First-principles data

formula & case & method & shortest bond length O-Zr [Å] & longest bond length O-Zr [Å] & bond length O-Sn (to the adsorbate) [Å] \\
\hline
bare monoclinic-phase ZrO2 (-111) substrate & surface O atom (bonded to 2 Zr, and to Sn of the adsorbate; 0.1 Å above the adsorbate-free surface's top heavy atom) beside intact adsorbed Sn(NMe2)4, surface coverage 0.75 nm⁻² & r²SCAN+rVV10 & 2.06 & 2.17 & 2.24 \\